1. HfO$_{4}$Zr (010) surface (space group Pc), slab thickness = 15.7 Å: PBE0@PBE VBM depth below vacuum 8.9 eV
2. MoO$_{2}$, free-standing 2D crystal: r2SCAN VBM depth below vacuum 6.9 eV
3. Ga3As2Sb (space group C2), (100) surface, 6.2 Å film: PW91 VBM depth below vacuum 4.9 eV
4. rock-salt PbSe (space group Fm-3m), (001) surface, 18.5 Å film: r2SCAN VBM depth below vacuum 4.5 eV
5. HfSiO4 (space group F-43m), (110) surface, 8.8 Å film: HSE06 VBM depth below vacuum 6.7 eV
6. γ-AlLiO$_{2}$ (001) surface, slab thickness = 9.4 Å: PBEsol+D3 VBM depth below vacuum 6.3 eV
7. Sb$_{2}$SnTe$_{4}$ (space group R$\bar{3}$m), free-standing 2D crystal, 1 monolayer: LDA VBM depth below vacuum 5.1 eV
8. C$_{2}$HfSi (11$\bar{2}$0) surface (space group R3m), slab thickness = 8.2 Å: r2SCAN VBM depth below vacuum 3.8 eV
9. Cl$_{4}$MgZn (space group P2/m), free-standing 2D crystal, 2L: r2SCAN+D3(BJ) VBM depth below vacuum 8.3 eV
10. C$_{2}$K$_{2}$Pt (11$\bar{2}$0) surface (space group P$\bar{3}$m1), slab thickness = 10.2 Å: r2SCAN VBM depth below vacuum 2.2 eV
11. WSSe (space group R3m), sheet, 1 layer: optB86b-vdW (remark: doubtful) VBM depth below vacuum 5.9 eV
12. MgO$_{2}$Zn (11$\bar{2}$0) surface (space group R$\bar{3}$m), slab thickness = 9.0 Å: PBEsol+U VBM depth below vacuum 5.0 eV
13. AlGa$_{3}$N$_{4}$ (010) surface (space group Cm), slab thickness = 7.9 Å: HSE06@PBE VBM depth below vacuum 6.7 eV
14. AlInSe$_{4}$Tl$_{2}$ (100) surface (space group I$\bar{4}$2m), slab thickness = 12.0 Å: rev-vdW-DF2 VBM depth below vacuum 5.9 eV
15. InGaSb2 (space group P3m1), (11-20) surface, 11.1 Å film: PBEsol VBM depth below vacuum 4.7 eV
16. CdInO$_{4}$Sc (11$\bar{2}$0) surface (space group R3m), slab thickness = 6.8 Å: r2SCAN VBM depth below vacuum 5.8 eV
17. SSeTi (space group P6$_{3}$mc), free-standing 2D crystal, 4L: PBEsol (remark: doubtful) VBM depth below vacuum 5.9 eV
18. Bi$_{2}$Te$_{3}$ (space group R$\bar{3}$m), free-standing 2D crystal, 3L: r2SCAN+D3(BJ) VBM depth below vacuum 5.0 eV; vs measured: Bi2Te3 (R-3m): ionisation energy 5.3 eV (photoemission threshold)
19. Br$_{3}$CdCs (10$\bar{1}$0) surface (space group P6$_{3}$/mmc), slab thickness = 19.8 Å: PBEsol VBM depth below vacuum 5.7 eV
20. BiSbSeTe2 (space group Pm), sheet, 1 layer: PBE+D3 (remark: doubtful) VBM depth below vacuum 5.0 eV
21. MgWO4 (space group I41/amd), (110) surface, 4.8 Å film: LDA VBM depth below vacuum 7.7 eV
22. α-PbO2 (space group Pbcn), (100) surface, 5.1 Å film: r2SCAN VBM depth below vacuum 7.7 eV
23. As$_{3}$Ga$_{5}$P$_{2}$ (11$\bar{2}$0) surface (space group R3m), slab thickness = 7.9 Å: HSEsol VBM depth below vacuum 5.5 eV
24. tetragonal BaO2 (space group I4/mmm), (001) surface, 16.9 Å film: optB86b-vdW VBM depth below vacuum 4.6 eV